Simulation summary

| Crystal | Symmetry | Case | Method | Remark | Result | lab value |
|---|---|---|---|---|---|---|
| Ca6SnGeO2 | P4/mmm, no. 123 | +2.4% equibiaxial strain in (001) | PBEsol | - | lattice constant a 6.841 Å; lattice constant c 4.667 Å; density 3.526 g/cm³; mean distance to the nearest neighbour 2.573 Å; shortest distance from Ge to its first shell of neighbours 3.335 Å; longest distance from Ge to its first shell of neighbours 3.421 Å | - |
| CdZnO2 | R3m, no. 160 | +1% equibiaxial strain in (0001) | PBEsol | - | volume 13.8 Å³ per atom | - |
| 4H-SiC | P63mc | started as P63mc | PBEsol | - | theoretical smallest direct gap 3.234 eV | SiC (3C, F-43m): smallest direct gap = 6.0 eV (298 K) |
| Sr2MgSn2O7 | P-42_1m, no. 113 | - | r2SCAN | - | density 4.564 g/cm³; mean distance to the nearest neighbour 2.044 Å; lattice constant a 8.430 Å; lattice constant c 5.620 Å; mean distance from the Sn site to its 4 nearest neighbours 1.958 Å | - |
| CrVO4-type PVO4 | Cmcm, no. 63 | FM spin arrangement | LDA | - | magnetic moment 0.33 μB per atom | - |
| NaNbS2 | P63/mmc | +1.5% biaxial strain in the (10-10) plane | PBE | without LO-TO splitting | highest zone-center phonon 397 cm⁻¹ | - |
| Nb4CdAlC2 | P-6m2 | - | PBE | - | density 7.236 g/cm³; mean distance to the nearest neighbour 2.377 Å; lattice constant a 3.155 Å; lattice constant c 14.25 Å; mean distance from the Nb site to its 3 nearest neighbours 2.179 Å | - |
| Ti2VPt | Fm-3m, no. 225 | - | PET-OMat-S (machine-learned potential) | - | bulk modulus 155 GPa | - |
| GaAl3B2P6 | Cm, no. 8 | - | PET-MAD-S 1.6 (machine-learned potential) | - | elastic Debye temperature 619.3 K | - |
| PbSi6C4Ge3 | R3m, no. 160 | - | MACE-MPA-0 (machine-learned potential) | doubtful: it relaxed to a cell whose proportions differ from the given one's by over 8% | formation energy 0.13 eV per atom | - |
| AgCuPdSn | R3m, no. 160 | pressurized to 12 GPa | PBEsol+D3(BJ) | - | density of states within about 0.2 eV of the Fermi level 0.314 states/eV per atom | - |
| Sn2Ge2SeTe3 | Cm, no. 8 | - | AM05 | doubtful | hole mass (harmonic mean over directions) 0.193 m_e | - |
| Pt4GeSi | P-6m2, no. 187 | pressurized to 6 GPa | PBEsol | - | lattice constant a 4.132 Å; lattice constant c 5.886 Å; density 16.81 g/cm³; mean distance to the nearest neighbour 2.520 Å | - |
| HfWO5 | Cm | -0.5% biaxial strain in the (100) plane | PBEsol | doubtful | electron effective mass 0.62 electron masses | - |
| HfTa2Nb2C5 | R-3m | -4.5% biaxial strain in the (0001) plane | PBE | - | volume 10.8 Å³ per atom | - |
| BaAl2HfO6 | P4/mmm, no. 123 | - | MS2 | - | electron effective mass 0.54 electron masses | - |
| Mg2ZnHgSTe3 | Pmm2 | +1% biaxial strain in the (001) plane, other dimensions held | LDA | - | electron effective mass 0.10 electron masses | - |
| Cu2Al2SSe3 | C2, no. 5 | - | PET-OMAD-S (machine-learned potential) | without LO-TO splitting | highest zone-center phonon 402 cm⁻¹ | - |
| Fe2MnPt3Ni2 | Cmmm, no. 65 | - | r2SCAN | - | magnetic moment 1.64 μB per atom | - |
| PbTiO3 | Pm-3m, no. 221 | fixed PbHfO3 cell | HSE06 | - | theoretical smallest direct gap 2.837 eV | - |
| Hf4CN2 | Cmme, no. 67 | pressurized to 5 GPa | PBEsol | - | density of states within about 0.4 eV of the Fermi level 0.462 states/eV per atom | - |
| TiHfCN | R3m, no. 160 | +3% uniaxial deformation along [0001], cell otherwise fixed | PBEsol | - | density of states within about 0.2 eV of the Fermi level 0.310 states/eV per atom; mean Fermi velocity 6.540 10⁵ m/s; energy relative to the unstrained cell 14.69 meV/atom; uniaxial stress, positive in tension 14.22 GPa | - |
| TiPdSi2 | Pmn2_1, no. 31 | -1.5% equibiaxial strain in (001) | PBE | - | lattice constant a 3.857 Å; lattice constant b 5.785 Å; lattice constant c 5.149 Å; density 6.083 g/cm³; mean distance to the nearest neighbour 2.526 Å; shortest distance from Ti to its first shell of neighbours 2.577 Å | - |
| LiAgF2 | R-3m | -3% uniaxial strain along [1-100] | PBE+D3(BJ) | - | theoretical smallest direct gap 2.995 eV | - |